At the r²SCAN level, Na9ScMo6O24(11-20) in #148 shows a surface energy of 0.41 J/m². According to r2SCAN+U, Cu2Al6O5(BO3)4 in #8 has a bulk modulus of 136 GPa. At the Boltzmann equation in r2SCAN level, Ga4SiO8 in #12 shows a share of the lattice thermal conductivity that is tunnelling between modes at 300 K by the Boltzmann equation in r2SCAN of 4.25 %, a ratio of the best direction's lattice thermal conductivity to the worst's at 300 K by the Boltzmann equation in r2SCAN of 2.18, a lattice thermal conductivity in its worst direction at 300 K by the Boltzmann equation in r2SCAN of 7.47 W/(m K), a mean width of the phonons, as a share of their frequency, at 300 K by the Boltzmann equation in r2SCAN of 2.37 % and a mean lattice thermal conductivity in r2SCAN at 300 K of 11.31 W/(m K). According to r²SCAN, K3BaNb4O12 in #229 has a magnetic moment of 0.00 μB per atom. At the r2SCAN+rVV10 level, Ag2ZnBr2Cl2(10-1) in #5 shows a surface energy of 0.35 J/m². According to HSE06, SrCu2O2 in #141 (remark: without LO-TO splitting) has a highest zone-center phonon of 604 cm⁻¹. According to r2SCAN+rVV10, cerussite (PbCO3) in #62 has a formation energy of -1.53 eV per atom. Experiment gives it a formation enthalpy of -699.6 kJ/mol (orthorhombic, 298 K). According to r²SCAN, TcIr3(10-11) in #194 has a surface energy of 3.06 J/m².